Simulation summary

When Tc2Ag2Zn (P-3m1) (spin polarization neglected) is calculated with DFT-r2SCAN, the formation enthalpy is 0.00 eV/atom.
We ran DFT-r2SCAN on Zr8TaN9 (I4/mmm) and found that its formation enthalpy is -1.83 eV/atom.
When Ca2PtGeP4 (P-1) is calculated with DFT-r2SCAN, the formation enthalpy is -0.84 eV/atom.
We ran DFT-r2SCAN on In2C (P2) and found that its formation enthalpy is 0.02 eV/atom.
When CoAu2Mo2Te5 (P2_1/m) is calculated with r²SCAN+rVV10, the formation enthalpy is -0.08 eV/atom.
We ran r²SCAN+rVV10 on Sn2SiO6 (Pnnm) and found that its formation enthalpy is -2.17 eV/atom.
When MnSO3 (R-3) is calculated with r²SCAN+U, the formation enthalpy is -1.69 eV/atom.
When Ca3WInAs5 (Cm) (no spin) is calculated with DFT-r2SCAN, the formation enthalpy is -0.72 eV/atom.
We ran DFT-r2SCAN on SrSc2O2 (R-3m) and found that its formation enthalpy is -2.36 eV/atom.
We ran r²SCAN+rVV10 on BiScIrO6 (P-31c) and found that its formation enthalpy is -1.77 eV/atom.
We ran r²SCAN+rVV10 on Cu3P (I-4) and found that its formation enthalpy is -0.04 eV/atom. As measured, Cu3P (P63cm) has a formation enthalpy of -129 kJ/mol (298 K, relative to white phosphorus).
When CuSiO (C2) is calculated with DFT-r2SCAN, the formation enthalpy is -1.43 eV/atom.
We ran r²SCAN+rVV10 on Cu3SnO4 (P2_1/c) and found that its formation enthalpy is -1.01 eV/atom.
When ScTi3Sb4 (R3) is calculated with r²SCAN+rVV10, the formation enthalpy is -0.62 eV/atom.
We ran DFT-r2SCAN on NaAgSiF6 (P2_12_12) and found that its formation enthalpy is -2.90 eV/atom.
When PrCd3O5 (Cmcm) is calculated with DFT-r2SCAN, the formation enthalpy is -1.74 eV/atom.
When Fe3O4 (P2/m) is calculated with r²SCAN+U, the formation enthalpy is -1.62 eV/atom. Experimentally, Fe3O4 (cubic, Fd-3m) has a formation enthalpy of -1117 kJ/mol, or -1.654 eV/atom (293 K).
We ran DFT-HSE06 on BiNbReO6 (Pna21) and found that its formation enthalpy is -1.86 eV/atom.
When Na2Ba3Pd4O8 (Pm) is calculated with DFT-r2SCAN, the formation enthalpy is -1.61 eV/atom.
We ran DFT-r2SCAN on La2CoN2 (I4/mmm) and found that its formation enthalpy is -1.17 eV/atom.
When YFe10Ge2 (I4/mmm) is calculated with DFT-r2SCAN, the formation enthalpy is -0.14 eV/atom.
When InThMo2N5 (R3) is calculated with r²SCAN+rVV10, the formation enthalpy is -0.80 eV/atom.
We ran r²SCAN+rVV10 on Rb2(NH2)Cl (P2_1/m) and found that its formation enthalpy is -1.05 eV/atom.
When HfTaFe4Sn2 (P4/mmm) is calculated with DFT-r2SCAN, the formation enthalpy is -0.06 eV/atom.